Simulation summary

ZrAuSn (Pnma), at the lattice parameters of ZrCuSn by GGA-PBEsol => density of states within about 0.4 eV of the Fermi level 0.406 states/eV per atom
AgCuIn (P-6m2), at 6 GPa by LDA => density of states within about 0.4 eV of the Fermi level 0.223 states/eV per atom
PbTaO3 (Pm-3m) by GGA-PBEsol => density of states within about 0.4 eV of the Fermi level 0.386 states/eV per atom
Zr2V6SiGe3 (C2) by r²SCAN => density of states within about 0.4 eV of the Fermi level 0.710 states/eV per atom, spin polarisation near the Fermi level 17.91 %, largest spin moment on one atom 1.225 μB
Mn4CoRh7Al4 (P-43m) by GGA-PBEsol => density of states within about 0.4 eV of the Fermi level 0.565 states/eV per atom, spin polarisation near the Fermi level 77.15 %, largest spin moment on one atom 3.258 μB
NbPdSi (Pnma), +2.4% (010) biaxial strain, out-of-plane dimension fixed by HSEsol+SOC => density of states within about 0.4 eV of the Fermi level 0.444 states/eV per atom
Fe2CuAl2Ga (I4/mmm) by MVS => density of states within about 0.4 eV of the Fermi level 0.727 states/eV per atom, largest spin moment on one atom 2.103 μB
Hf4CoP (P4/mcc), uniaxial strain ε = -0.75% along [001] by r²SCAN => density of states within about 0.4 eV of the Fermi level 0.842 states/eV per atom, uniaxial stress, positive in tension -1.472 GPa
Ti3C2Si (P63/mmc), under biaxial strain of +3% in the (10-10) plane by BLYP => density of states within about 0.4 eV of the Fermi level 0.352 states/eV per atom
Mn3GeSn2 (P6/mmm), AFM stacking of FM (0001) layers by r²SCAN => density of states within about 0.4 eV of the Fermi level 0.578 states/eV per atom, largest spin moment on one atom 2.948 μB, energy relative to the ferromagnetic start 14.44 meV per Mn atom
ordered Ta0.25Nb0.75S2 (Imm2) by GFN1-xTB (tight binding) => density of states within about 0.4 eV of the Fermi level 0.897 states/eV per atom
Li2MgY3S6 (C2/m) by r2SCAN+SOC => density of states within about 0.4 eV of the Fermi level 0.228 states/eV per atom
Fe2CoMn3 (P2/m), under biaxial strain of -1% in the (010) plane by optB86b-vdW => density of states within about 0.4 eV of the Fermi level 1.300 states/eV per atom, largest spin moment on one atom 1.104 μB
Ta6NbWC4N4 (Fmm2), uniaxial strain ε = -1% along [010] by HSE06 => density of states within about 0.4 eV of the Fermi level 0.346 states/eV per atom
Ba2CaCu2Tl2O8 (I4/mmm), +2.4% uniaxial strain along [100] by GGA-PBEsol => density of states within about 0.4 eV of the Fermi level 0.157 states/eV per atom, energy relative to the unstrained cell 2.903 meV/atom, uniaxial stress, positive in tension 2.925 GPa
YSn3 (P4/mmm) by r²SCAN => density of states within about 0.4 eV of the Fermi level 0.475 states/eV per atom, highest zone-centre vibration of the computed cell 148.0 cm⁻¹
MoAu5 (P2/m), +0.8% biaxial strain in the (001) plane by r²SCAN => density of states within about 0.4 eV of the Fermi level 0.482 states/eV per atom, largest spin moment on one atom 2.262 μB
CoPtO4 (I41md), spin-unpolarized by GGA-PBEsol => density of states within about 0.4 eV of the Fermi level 0.761 states/eV per atom, energy relative to the ferromagnetic start 40.36 meV per Co atom
TaMo3Se6Te2 (P-6m2) by r2SCAN+D3(BJ) => density of states within about 0.4 eV of the Fermi level 0.261 states/eV per atom
TaWZr2S8 (P3m1) by r2SCAN+D3(BJ) => density of states within about 0.4 eV of the Fermi level 0.316 states/eV per atom, shear modulus (Hill average) 25.51 GPa, Young's modulus (Hill average) 65.39 GPa, elastic constant C11 178.5 GPa, elastic constant C12 65.77 GPa, elastic constant C13 7.51 GPa
Co6Al2BC (R-3m) by HLE17 => density of states within about 0.4 eV of the Fermi level 0.513 states/eV per atom, spin polarisation near the Fermi level -13.77 %, largest spin moment on one atom 0.941 μB
W2Ir4CuNi (P4/nmm), under biaxial strain of +3% in the (001) plane by GGA-PBEsol => density of states within about 0.4 eV of the Fermi level 0.650 states/eV per atom, energy relative to the unstrained cell 27.46 meV/atom, mean in-plane stress, positive in tension 10.30 GPa
Fe4Co3PtB4 (Amm2) by r²SCAN => density of states within about 0.4 eV of the Fermi level 0.511 states/eV per atom, spin polarisation near the Fermi level -50.84 %, largest spin moment on one atom 2.610 μB
Mg2Sn5S5Se2 (R3m), under biaxial strain of -2.4% in the (10-10) plane by AM05 => density of states within about 0.4 eV of the Fermi level 0.073 states/eV per atom
MnIr3O8 (R-3m), uniaxial strain ε = +1% along [11-20] by LDA => density of states within about 0.4 eV of the Fermi level 0.690 states/eV per atom, spin polarisation near the Fermi level 0.10 %, largest spin moment on one atom 2.823 μB
Ga13P2 (R-3m) by HSE06 => density of states within about 0.4 eV of the Fermi level 0.319 states/eV per atom
Mn4P3 (C2/m) by HISS => density of states within about 0.4 eV of the Fermi level 0.300 states/eV per atom, spin polarisation near the Fermi level -24.03 %, largest spin moment on one atom 3.487 μB
Pt3SeS3Te2 (P3m1), P3m1 atomic arrangement with 67% mixed pairs by rev-vdW-DF2 => density of states within about 0.4 eV of the Fermi level 0.309 states/eV per atom, energy relative to the P3m1 order with 33% unlike pairs -8.588 meV/atom
MgYPd4SnPb (C2/m), P = 20 GPa by GGA-PBEsol => density of states within about 0.4 eV of the Fermi level 0.392 states/eV per atom
PbSi4C (P3m1) by r2SCAN+rVV10 => density of states within about 0.4 eV of the Fermi level 0.167 states/eV per atom
La2Lu2SiGeO (Cmmm) by BEEF-vdW => density of states within about 0.4 eV of the Fermi level 0.755 states/eV per atom
WTiSn2Se8 (C2/m) by TPSS => density of states within about 0.4 eV of the Fermi level 0.497 states/eV per atom